## wurtzite ZnO (P6_3mc, No. 186), gallium on the zinc site complexed with a zinc vacancy defect (Ga_Zn–Vac_Zn), q = -1
r²SCAN results
remark: such values missed their lab check, which had only other elements
initial-state Zn 2p binding-energy shift from the perfect crystal (mean over 4 atoms 2.8 Å from the defect's centre): -0.43 eV
initial-state Zn 2p binding-energy shift from the perfect crystal (one atom 4.0 Å from the defect's centre): -0.63 eV
initial-state Zn 2p binding-energy shift from the perfect crystal (mean over 2 atoms 4.2 Å from the defect's centre): -0.67 eV
initial-state Zn 2p binding-energy shift from the perfect crystal (mean over 2 atoms 4.6 Å from the defect's centre): -0.66 eV